First-principles data

When Ca4Bi2O9 (P-3c1) is calculated with r2SCAN meta-GGA, the mean atomic volume is 14.4 Å^3/atom.